Simulation summary

At the DFT-r2SCAN level, Mo(Si) Σ3 (111)/[1-10] symmetric tilt grain boundary, bcc Mo host with Si at the boundary (one solute atom per 0.69 nm²) (remark: this method missed its lab check) shows a ΔE$_{seg}$ for the most stable segregation site, bulk Mo substitutional reference (negative = attractive) of -0.96 eV.